Calculated properties

Calculations on AlCl2 adsorbed on Mo(110) with optB88-vdW//rev-vdW-DF2 (remark: the same calculation in rev-vdW-DF2 missed its lab check; some starts fell apart, so it may be short-lived) yield a formation energy (reference species: Al(s), HCl(g), H<sub>2</sub>(g)) of -3.98 eV.
Calculations on CH2OH adsorbed on Ir(111) with RPBE//rev-vdW-DF2 (remark: the same calculation in rev-vdW-DF2 missed its lab check) yield a formation energy relative to CH<sub>4</sub>(g), H<sub>2</sub>O(g) and H<sub>2</sub>(g) of 1.61 eV.
With optB88-vdW//rev-vdW-DF2, we obtain for RhO(acac) adsorbed on Rh(211) (acac: acetylacetonate) (remark: the same calculation in rev-vdW-DF2 missed its lab check) an E<sub>form</sub> using solid Rh and CH<sub>4</sub>, H<sub>2</sub>O and H<sub>2</sub> gases as references of 3.87 eV.
With RPBE//rev-vdW-DF2, we obtain for CH<sub>3</sub>C(CH)CHC(CH<sub>3</sub>)CH<sub>2</sub>O adsorbed on the Ru (0001) facet (remark: the same calculation in rev-vdW-DF2 missed its lab check) a formation energy relative to CH<sub>4</sub>(g), H<sub>2</sub>O(g) and H<sub>2</sub>(g) of 7.80 eV.
Calculations on SiClCH3 adsorbed on the (111) facet of NiSi2 with Si as the terminating layer with rev-vdW-DF2 (remark: this method missed its lab check) yield a reaction energy of formation from gaseous CH<sub>4</sub>, SiH<sub>4</sub>, HCl and H<sub>2</sub> of -0.94 eV.
Calculations on CH<sub>3</sub>C* on tetragonal MoSi<sub>2</sub>(110) (Mo/Si termination) with optB88-vdW//rev-vdW-DF2 (remark: the same calculation in rev-vdW-DF2 missed its lab check) yield a ΔE<sub>form</sub> (ref. CH<sub>4</sub>(g) and H<sub>2</sub>(g)) of 0.93 eV.
Calculations on F_i in low-density a-InGaZnO<sub>4</sub> (ρ = 5.53 g/cm³) (site where it relaxes to a fluoride ion in the -1 charge state, F coordinated to Zn (2.02 Å) and In (2.31 Å), Fermi level at the CBM, relative to ½F<sub>2</sub>) with HSE06 (relaxed in HSE06) (remark: a learned potential made the glass; not checked against measurements; one site in one model) yield an energy of formation for charge state -1 of -3.89 eV.
Calculations on Ti(CH3CH(CH2)O) adsorbed on Si/Ti-terminated C54-TiSi2(131) (axes a < b < c) with r²SCAN+rVV10//rev-vdW-DF2 (remark: the same calculation in rev-vdW-DF2 missed its lab check) yield an E<sub>form</sub> using solid Ti and CH<sub>4</sub>, H<sub>2</sub>O and H<sub>2</sub> gases as references of 0.46 eV.
With r²SCAN+rVV10//rev-vdW-DF2, we obtain for BI<sub>2</sub> adsorbed on the Cu (111) facet (remark: the same calculation in rev-vdW-DF2 missed its lab check; some starts fell apart, so it may be short-lived) a formation energy relative to HI(g), BH<sub>3</sub>(g) and H<sub>2</sub>(g) of -2.62 eV.
Calculations on silicon substituted for carbon near the interface of SiO<sub>2</sub> with the (1-100) face of 4H-SiC (0.2 Å into the amorphous SiO2 from interface 1, at a site bonded to 1 O + 3 Si, Fermi level at the VBM of 4H-SiC, against Si and graphite) with r²SCAN (remark: one site in one model; not checked against measurements) yield a formation energy for a defect charge of +1 of 0.30 eV, a formation energy for a defect charge of 0 of 0.54 eV, a formation energy for a defect charge of -1 of 3.64 eV and a formation energy for a defect charge of -2 of 7.17 eV.
Calculations on molecular O<sub>2</sub> trapped interstitially in an amorphous In/Ga/Zn oxide, In:Ga:Zn = 1:2:1 (adjacent to a void, where the 0 charge state is a spin-triplet O<sub>2</sub> molecule with one O coordinated to no cation and the other to Zn at 2.46 Å, Fermi energy at the conduction band edge, with respect to gaseous O<sub>2</sub>) with r²SCAN (remark: a learned potential made the glass; not checked against measurements, and a related check on crystals missed; without dispersion; one site in one model) yield an energy of formation for charge state 0 of 0.22 eV, an energy of formation for charge state -1 of -0.07 eV and an energy of formation for charge state -2 of -0.47 eV.
Calculations on dmap adsorbed on Ni/Si-terminated NiSi(111) precovered with 7.8 O per nm² (1.16 nm² cell, dmap: 1-dimethylamino-2-propoxide) with rev-vdW-DF2 (remark: this method missed its lab check on clean surfaces; the surface itself rearranges; the layer rearranges into a lower form than its reference; the layer has a lower arrangement that the search missed; the search may have missed a lower arrangement of the layer) yield a reaction energy of formation from gaseous CH<sub>4</sub>, H<sub>2</sub>O, NH<sub>3</sub> and H<sub>2</sub> of 2.55 eV and a change in E<sub>ads</sub> with respect to the pristine surface (positive = less strongly bound) of 0.16 eV.
Calculations on interstitial O in amorphous In-Ga-Zn oxide (In:Ga:Zn = 10:1:1) (at a site where it rests at charge 0 as a peroxide ion, with O bonded to In at 2.09 Å, In at 2.24 Å, and O bonded to Zn at 2.06 Å, In at 2.14 Å, Fermi level at the conduction band minimum, against ½O2) with HSE06 (relaxed in HSE06) (remark: a learned potential made the glass; not checked against measurements, and a related check on crystals missed; one site in one model) yield an energy of formation for charge state 0 of 0.79 eV and an energy of formation for charge state -2 of -0.82 eV.
With HISS, we obtain for Cl on O's site in amorphous In-Ga-Zn oxide (In:Ga:Zn = 1:1:2) (at an O site originally bonded to Ga at 1.90 Å, Zn at 2.08 Å, In at 2.09 Å, Zn at 2.25 Å, Fermi level at the conduction band minimum, against ½Cl2 and ½O2) (remark: a learned potential made the glass; not checked against measurements; one site in one model; includes a lasting rearrangement of the glass) an energy of formation for charge state -1 of 2.88 eV.
Calculations on interstitial N<sub>2</sub> in a-Ga<sub>2</sub>O<sub>3</sub> (site next to a void, relaxing at q = 0 to an N<sub>2</sub> molecule with no N–metal bonds, Fermi level at the CBM, referenced to gas-phase N<sub>2</sub>) with HISS (remark: a learned potential made the glass; not checked against measurements; without dispersion; one site in one model) yield an energy of formation for charge state 0 of 0.58 eV.
With rev-vdW-DF2, we obtain for cyclo[CH<sub>2</sub>CHCHCHCHCH](ads) on Al<sub>3</sub>Ti(110), Al-terminated (remark: this method missed its lab check) a ΔE<sub>form</sub> (ref. CH<sub>4</sub>(g) and H<sub>2</sub>(g)) of 6.04 eV.
Calculations on the adsorbed Ta(HBr)(NH<sub>2</sub>) species on the N-terminated (10-11) facet of ε-phase TaN with optB88-vdW//rev-vdW-DF2 (remark: the same calculation in rev-vdW-DF2 missed its lab check) yield an E<sub>form</sub> using solid Ta and HBr, NH<sub>3</sub> and H<sub>2</sub> gases as references of -1.38 eV.
With optB88-vdW//rev-vdW-DF2, we obtain for Ta(CH3)Br4 adsorbed on Al-terminated Al3Ta(110) (remark: the same calculation in rev-vdW-DF2 missed its lab check) an E<sub>form</sub> using solid Ta and HBr, CH<sub>4</sub> and H<sub>2</sub> gases as references of -4.80 eV.
With optB88-vdW//rev-vdW-DF2, we obtain for CH3CH(CH3)NC(CH3)N adsorbed on Al/Ni-terminated NiAl(110) (remark: the same calculation in rev-vdW-DF2 missed its lab check) a formation energy relative to CH<sub>4</sub>(g), NH<sub>3</sub>(g) and H<sub>2</sub>(g) of 3.25 eV.
With RPBE//rev-vdW-DF2, we obtain for SiCH3 adspecies on the Al termination of CuAl2(001) (theta phase) (remark: the same calculation in rev-vdW-DF2 missed its lab check) a formation energy relative to CH<sub>4</sub>(g), SiH<sub>4</sub>(g) and H<sub>2</sub>(g) of 0.18 eV.
With HSE06+D3(BJ), we obtain for an O vacancy near the interface of an amorphous HfO<sub>2</sub> layer on a MoS<sub>2</sub> monolayer (HfO<sub>2</sub> (amorphous), 2.1 Å in from interface 1, site with hafnium coordination 3, μ<sub>e</sub> at the valence band top of MoS<sub>2</sub> (monolayer), energy referred to O<sub>2</sub> molecules) (remark: one site in one model; a lower structure may be missing; not checked against measurements) a formation energy for a defect charge of +2 of -0.36 eV.
With HSE, we obtain for one added water molecule (whole or as two hydroxyls) in amorphous Ga-Zn oxide (Ga:Zn = 2:1) (at a site beside a void where it rests at charge 0 as a whole molecule, with O bonded to Zn at 2.14 Å, Fermi level at the conduction band minimum, against water vapour) (remark: a learned potential made the glass; not checked against measurements, and a related check on crystals missed; without dispersion; one site in one model) an energy of formation for charge state 0 of -0.46 eV.
Calculations on F on O's site in amorphous In2O3 (at an O site originally bonded to In at 2.12 Å, In at 2.13 Å, In at 2.26 Å, In at 2.36 Å, Fermi level at the conduction band minimum, against ½F2 and ½O2) with DD-PBE0 (remark: a learned potential made the glass; not checked against measurements; one site in one model) yield an energy of formation for charge state +1 of -1.09 eV and an energy of formation for charge state -1 of 2.05 eV.
Calculations on hydrogen at an interstitial site near the junction of monoclinic-phase HfO<sub>2</sub>(001) and amorphous SiO<sub>2</sub> (0.6 Å into the monoclinic HfO2 from interface 2, bonded to 1 O at charge +2, bonded to 1 Hf + 1 Si at charge -1, Fermi level at the VBM of monoclinic HfO2, against H2 molecules) with HISS (remark: one site in one model; not checked against measurements) yield a formation energy for a defect charge of +2 of -3.69 eV.